Randomly distributed B_Si substitutional defects in MoSi2 in I4/mmm (3.2 per 100 lattice sites, or 5% of the Si sites) was studied in PBEsol, where its electronic density of states at the Fermi energy, N(E_F) equals 0.13 states/(eV atom).
A freestanding [100]-oriented nanowire, 0.64 nm in diameter, of PtSi in Pnma (12 atoms per repeat, as Pt6Si6) was studied in RPBE on rescaled r2SCAN geometries (remark: partly reconstructed from the ideal cut), where its smearing-broadened DOS(E_F) for an in-gap Fermi level equals 0.0083 states/(eV atom).
A self-supporting film (orientation (100), thickness 1.29 nm) of NiAl in Pm-3m (9 atomic layers, both faces Al-terminated) was studied in PBEsol on rescaled r2SCAN geometries, where its electronic density of states at the Fermi energy, N(E_F) equals 0.481 states/(eV atom).
Within PBEsol + non-self-consistent spin-orbit coupling on rescaled r2SCAN geometries, a freestanding [2-1-10]-oriented nanowire, 1.53 nm in diameter, of Os in P6_3/mmc (36 atoms per repeat) is found to have an electronic density of states at the Fermi energy, N(E_F) of 1.00 states/(eV atom).
Within PBEsol, anti-site disordering in TiSi in Pnma (long-range order parameter 0.75, where 1 is ordered and 0 random) (remark: run without spin, though such a defect may be magnetic; the lattice partly rebuilt itself on relaxing; a cell changed shape, which a film might not allow) is found to have an electronic density of states at the Fermi energy, N(E_F) of 0.62 states/(eV atom) and an energy per atom relative to the perfect crystal of 0.285 eV per atom.
Randomly placed interstitial H atoms in Al in Fm-3m (5.8 per 100 lattice sites) was studied in r2SCAN on PBEsol geometries, where its electronic density of states at the Fermi energy, N(E_F) equals 0.36 states/(eV atom).
Within RPBE on rescaled r2SCAN geometries, a free-standing 0.27 nm thick (110) film of Ir in Fm-3m (2 atomic layers) is found to have an electronic density of states at the Fermi energy, N(E_F) of 1.05 states/(eV atom).
A self-supporting film (orientation (110), thickness 1.17 nm) of Ta in Im-3m (5 atomic layers, with 6.5 O atoms/nm² adsorbed in an ordered layer on the top face) was studied in r2SCAN, where its Fermi-level DOS normalized per conductor atom equals 1.22 states/(eV atom).
Antisite disorder in Ru2Al3 in I4/mmm (long-range order parameter 0.75, where 1 is ordered and 0 random) was studied in LDA on PBEsol geometries (remark: run without spin, though such a defect may be magnetic), where its electronic density of states at the Fermi energy, N(E_F) equals 0.44 states/(eV atom) and its energy per atom relative to the perfect crystal equals 0.182 eV per atom.
H atoms dispersed at random in the lattice interstices of IrAl in Pm-3m (6.1 per 100 lattice sites) was studied in PBEsol (remark: a cell changed shape, which a film might not allow; not fully relaxed), where its electronic density of states at the Fermi energy, N(E_F) equals 0.27 states/(eV atom).
A self-supporting film (orientation (111), thickness 0.46 nm) of W in Im-3m (5 atomic layers) was studied in RPBE on rescaled r2SCAN geometries, where its electronic density of states at the Fermi energy, N(E_F) equals 0.662 states/(eV atom).
Randomly distributed B_Si substitutional defects in NiSi in Pnma (6.2 per 100 lattice sites, or 12% of the Si sites) was studied in r2SCAN on PBEsol geometries (remark: a cell changed shape, which a film might not allow), where its electronic density of states at the Fermi energy, N(E_F) equals 0.25 states/(eV atom).
Within RPBE on rescaled r2SCAN geometries, a freestanding [2-1-10]-oriented nanowire, 0.48 nm in diameter, of TaSi2 in P6_222 (6 atoms per repeat, as Ta2Si4) (remark: partly reconstructed from the ideal cut) is found to have a smearing-broadened DOS(E_F) for an in-gap Fermi level of 0.229 states/(eV atom).
Within RPBE on rescaled r2SCAN geometries, a freestanding [0001]-oriented nanowire, 1.33 nm in diameter, of WC in P-6m2 (38 atoms per repeat, as W19C19) (remark: partly reconstructed from the ideal cut; functionals differ widely on its moments) is found to have an electronic density of states at the Fermi energy, N(E_F) of 0.405 states/(eV atom).
A free-standing 3.94 nm thick (100) film of Mo in Im-3m (25 atomic layers) was studied in RPBE on rescaled r2SCAN geometries, where its electronic density of states at the Fermi energy, N(E_F) equals 0.650 states/(eV atom).
Within RPBE on rescaled r2SCAN geometries, a free-standing 1.18 nm thick (111) film of Al3Sc in Pm-3m (5 atomic layers, with 3.5 F atoms/nm² adsorbed in an ordered layer on the top face) is found to have a Fermi-level DOS normalized per conductor atom of 0.459 states/(eV atom).
Within RPBE on rescaled PBEsol geometries, a freestanding [111]-oriented nanowire, 1.26 nm in diameter, of CoAl in Pm-3m (54 atoms per repeat, as Al27Co27) (remark: functionals differ widely on its moments) is found to have an electronic density of states at the Fermi energy, N(E_F) of 0.668 states/(eV atom).
Within RPBE on rescaled r2SCAN geometries, a free-standing 1.03 nm diameter [001] nanowire of WSi2 in I4/mmm (48 atoms per repeat, as W16Si32) is found to have an electronic density of states at the Fermi energy, N(E_F) of 0.475 states/(eV atom).
Within RPBE on rescaled r2SCAN geometries, a self-supporting film (orientation (11-20), thickness 1.35 nm) of Ru in P6_3/mmc (10 atomic layers) (remark: functionals differ widely on its moments) is found to have an electronic density of states at the Fermi energy, N(E_F) of 1.06 states/(eV atom).
Within r2SCAN on PBEsol geometries, randomly located aluminum vacancy defects (V_Al) in Ni2Al3 in P-3m1 (6.0 per 100 lattice sites, or 10% of the Al sites) is found to have an electronic density of states at the Fermi energy, N(E_F) of 0.35 states/(eV atom).
Within PBEsol, randomly distributed Al_Ti substitutional defects in TiN in Fm-3m (2.9 per 100 lattice sites, or 6% of the Ti sites) is found to have an electronic density of states at the Fermi energy, N(E_F) of 0.39 states/(eV atom).
Randomly placed Si vacancies in CoSi in P213 (3.1 per 100 lattice sites, or 6% of the Si sites, begun with parallel moments) was studied in LDA on PBEsol geometries, where its electronic density of states at the Fermi energy, N(E_F) equals 0.72 states/(eV atom).
A freestanding [100]-oriented nanowire, 0.49 nm in diameter, of TaP in I4_1md (4 atoms per repeat, as Ta2P2) was studied in PBEsol + non-self-consistent spin-orbit coupling on rescaled r2SCAN geometries, where its smearing-broadened DOS(E_F) for an in-gap Fermi level equals 0.585 states/(eV atom).
Randomly distributed Mo_Al substitutional defects in Mo3Al in Pm-3n (6.2 per 100 lattice sites, or 25% of the Al sites) was studied in r2SCAN on PBEsol geometries, where its electronic density of states at the Fermi energy, N(E_F) equals 0.52 states/(eV atom).